First-principles data

We ran harmonic transition-state theory on RPBE//rev-vdW-DF2 on the reaction Ru(acac)2(CO)2* + H* → Ru(acac)(CO)2* + Hacac* on Ru(0001) precovered with 5.0 H per nm² (1.59 nm² cell, Hacac: acetylacetone (enol), acac: acetylacetonate) (remark: the search may have missed a lower arrangement of the layer; only an estimate, as no saddle converged; may be too fast, as any rise to the separated fragments isn't counted) and found that its log₁₀(k_1/s⁻¹), forward step, per site with θ = 1 for each adsorbed reactant, T = 200 °C is 0.9, its log₁₀(k_1/s⁻¹), forward step, per site with θ = 1 for each adsorbed reactant, T = 300 °C is 3.2 and its log₁₀(k_1/s⁻¹), forward step, per site with θ = 1 for each adsorbed reactant, T = 400 °C is 4.8. When the reaction Al(hfac)(CH3)2* → Al(hfac)(CH3)* + CH3* on Cu(111) (hfac: hexafluoroacetylacetonate) is calculated with harmonic transition-state theory on RPBE//rev-vdW-DF2 (remark: the reactant is unbound in this method, so this means little), the log10 k_f(200 °C) in s⁻¹ is -8.7, the log10 k_f(300 °C) in s⁻¹ is -5.3 and the log10 k_f(400 °C) in s⁻¹ is -3.0. When the surface reaction MoO(C6H6)_ads → Mo(C6H6)_ads + O_ads on single-crystal Mo(111) is calculated with harmonic transition-state theory on r²SCAN+rVV10//rev-vdW-DF2 (remark: the same calculation in rev-vdW-DF2 missed its lab check on barriers), the log10 k_f(200 °C) in s⁻¹ is 4.6, the log10 k_f(300 °C) in s⁻¹ is 6.1, the log10 k_f(400 °C) in s⁻¹ is 7.2 and the common logarithm of the rate constant of the back reaction in s⁻¹ per site, at 300 °C and unit coverages is 6.0. When the reaction COOH* → CO* + OH* on Co/Si-terminated CoSi2(110) is calculated with harmonic transition-state theory on RPBE//rev-vdW-DF2 (remark: the saddle is mainly another motion than the bond's breaking), the log10 k_f(200 °C) in s⁻¹ is 6.1, the log10 k_f(300 °C) in s⁻¹ is 7.5, the log10 k_f(400 °C) in s⁻¹ is 8.4 and the common logarithm of the rate constant of the back reaction in s⁻¹ per site, at 300 °C and unit coverages is -4.6. When the elementary step COOH* + * → CO2* + H* on RuAl(100) with Al termination is calculated with harmonic transition-state theory on r²SCAN+rVV10//rev-vdW-DF2 (remark: the same calculation in rev-vdW-DF2 missed its lab check on barriers), the log10 k_f(200 °C) in s⁻¹ is 1.6, the log10 k_f(300 °C) in s⁻¹ is 3.5, the log10 k_f(400 °C) in s⁻¹ is 4.8 and the common logarithm of the rate constant of the back reaction in s⁻¹ per site, at 300 °C and unit coverages is -3.0. When the surface reaction CF3CHO_ads → CF3CO_ads + H_ads on single-crystal Ir(111) is calculated with harmonic transition-state theory on RPBE//rev-vdW-DF2 (remark: the saddle is mainly another motion than the bond's breaking), the log10 k_f(200 °C) in s⁻¹ is 12.0, the log10 k_f(300 °C) in s⁻¹ is 12.1, the log10 k_f(400 °C) in s⁻¹ is 12.1, the common logarithm of the rate constant of the back reaction in s⁻¹ per site, at 300 °C and unit coverages is 4.6 and the log10 of the probability of reaction per surface impingement from the gas at 300 °C is -6.7. When the elementary step NH2* → NH* + H* at the Al/Rh-terminated (110) surface of RhAl is calculated with harmonic transition-state theory on r²SCAN+rVV10//rev-vdW-DF2 (remark: the same calculation in rev-vdW-DF2 missed its lab check on barriers), the log10 k_f(200 °C) in s⁻¹ is 4.6, the log10 k_f(300 °C) in s⁻¹ is 6.1, the log10 k_f(400 °C) in s⁻¹ is 7.1 and the common logarithm of the rate constant of the back reaction in s⁻¹ per site, at 300 °C and unit coverages is 1.8. We ran harmonic transition-state theory on optB88-vdW//rev-vdW-DF2 on the elementary step HCHO* + * → CH2* + O* on NiSi2(111) with Si termination (remark: the same calculation in rev-vdW-DF2 missed its lab check on barriers) and found that its log10 k_f(200 °C) in s⁻¹ is 3.6, its log10 k_f(300 °C) in s⁻¹ is 5.3, its log10 k_f(400 °C) in s⁻¹ is 6.6, its common logarithm of the rate constant of the back reaction in s⁻¹ per site, at 300 °C and unit coverages is 5.0 and its log10 of the probability of reaction per surface impingement from the gas at 300 °C is -0.1. When the reaction cyclo[CH(Si)CHCHCHCH]* → (Cp)* + Si* on Si-terminated ZrSi2(021) (axes c < a < b) is calculated with harmonic transition-state theory on rev-vdW-DF2 (remark: this method missed its lab check on barriers; the saddle has no imaginary mode on a rigid slab), the log10 k_f(200 °C) in s⁻¹ is 9.1, the log10 k_f(300 °C) in s⁻¹ is 9.7, the log10 k_f(400 °C) in s⁻¹ is 10.0 and the common logarithm of the rate constant of the back reaction in s⁻¹ per site, at 300 °C and unit coverages is 8.4. When cyclo[C(CH2CH3)CH2CH2CH2CH2]* → cyclo[C(CH2CH3)CH2CH2CH2CH]* + H* on Si-terminated IrSi(011) (b < a < c) is calculated with harmonic transition-state theory on rev-vdW-DF2 (remark: this method missed its lab check on barriers), the log10 k_f(200 °C) in s⁻¹ is 3.9, the log10 k_f(300 °C) in s⁻¹ is 5.5, the log10 k_f(400 °C) in s⁻¹ is 6.7 and the common logarithm of the rate constant of the back reaction in s⁻¹ per site, at 300 °C and unit coverages is 7.9. We ran harmonic transition-state theory on rev-vdW-DF2 on CH3CHC* dissociation to CH2CHC* + H* on the (110) face of the γ phase of TiAl, Al-terminated (remark: this method missed its lab check on barriers) and found that its log10 k_f(200 °C) in s⁻¹ is 2.0, its log10 k_f(300 °C) in s⁻¹ is 3.9, its log10 k_f(400 °C) in s⁻¹ is 5.3 and its common logarithm of the rate constant of the back reaction in s⁻¹ per site, at 300 °C and unit coverages is 3.1. When the reaction HCHO* → CH2* + O* on Si-terminated C54-TiSi2(111) is calculated with harmonic transition-state theory on RPBE//rev-vdW-DF2, the log10 k_f(200 °C) in s⁻¹ is 6.9, the log10 k_f(300 °C) in s⁻¹ is 8.0, the log10 k_f(400 °C) in s⁻¹ is 8.8, the common logarithm of the rate constant of the back reaction in s⁻¹ per site, at 300 °C and unit coverages is -1.0 and the log10 of the probability of reaction per surface impingement from the gas at 300 °C is -3.0. When the surface reaction CH3* + O* ⟶ CH2* + OH* on the W(110) slab is calculated with harmonic transition-state theory on optB88-vdW//rev-vdW-DF2 (remark: the same calculation in rev-vdW-DF2 missed its lab check on barriers), the log₁₀(k_1/s⁻¹), forward step, per site with θ = 1 for each adsorbed reactant, T = 200 °C is -1.4, the log₁₀(k_1/s⁻¹), forward step, per site with θ = 1 for each adsorbed reactant, T = 300 °C is 1.1, the log₁₀(k_1/s⁻¹), forward step, per site with θ = 1 for each adsorbed reactant, T = 400 °C is 2.9 and the common logarithm of the rate constant of the back reaction in s⁻¹ per site, at 300 °C and unit coverages is 8.5. We ran harmonic transition-state theory on rev-vdW-DF2 on the reaction CH3N(C)CHCN(CH2)CH3* → CH3N(C)CHCN(CH)CH3* + H* on Co(0001) (remark: this method missed its lab check on barriers) and found that its log10 k_f(200 °C) in s⁻¹ is 9.9, its log10 k_f(300 °C) in s⁻¹ is 10.5, its log10 k_f(400 °C) in s⁻¹ is 10.9 and its common logarithm of the rate constant of the back reaction in s⁻¹ per site, at 300 °C and unit coverages is 7.6. We ran harmonic transition-state theory on RPBE//rev-vdW-DF2 on the reaction Mo(Cp)* + H* → Mo* + CpH* on Mo/Si-terminated tetragonal MoSi2(110) (remark: the saddle has no imaginary mode on a rigid slab; the saddle is only one stage's, and another may be higher; DFT didn't follow the whole path) and found that its log₁₀(k_1/s⁻¹), forward step, per site with θ = 1 for each adsorbed reactant, T = 200 °C is -14.8, its log₁₀(k_1/s⁻¹), forward step, per site with θ = 1 for each adsorbed reactant, T = 300 °C is -10.1, its log₁₀(k_1/s⁻¹), forward step, per site with θ = 1 for each adsorbed reactant, T = 400 °C is -6.9 and its common logarithm of the rate constant of the back reaction in s⁻¹ per site, at 300 °C and unit coverages is 8.3. We ran harmonic transition-state theory on RPBE//rev-vdW-DF2 on the reaction SiBr3I* → SiBr2I* + Br* on Si-terminated Mo3Si(110) (remark: DFT didn't follow the whole path; the reactant is unbound in this method, so this means little) and found that its log10 k_f(200 °C) in s⁻¹ is 11.6, its log10 k_f(300 °C) in s⁻¹ is 11.8 and its log10 k_f(400 °C) in s⁻¹ is 11.9.